Calculated properties

With rev-vdW-DF2, we obtain for GeBi2In2Se7 (P-3m1, trigonal) a ρ_calc of 6.644 g/cc, a mean nearest-neighbour distance of 2.813 Å, a unit-cell parameter a of 4.070 Å, a unit-cell parameter c of 22.18 Å and a first-shell ⟨d⟩ at the Se site of 2.889 Å.
With PBE, we obtain for silver indium molybdate (I-4, tetragonal) a unit-cell parameter a of 5.165 Å, a unit-cell parameter c of 11.46 Å, a ρ_calc of 5.893 g/cc and a mean nearest-neighbour distance of 1.897 Å.
With PBE, we obtain for HfZrSn2S8 (C2/m, monoclinic) (uniaxially strained by +1% along [010]) (remark: doubtful: the gap is so narrow that the bands may be inverted) a reciprocal of the direction-averaged inverse hole effective mass of 0.360 m0.
Calculations on ordered In0.75Ga0.25N (Pm, monoclinic) (uniaxially strained by +1.6% along [010]) with GFN1-xTB (tight binding) yield an E_strained − E_unstrained of 1.189 meV atom⁻¹ and a uniaxial stress σ (positive in tension) of 1.467 GPa.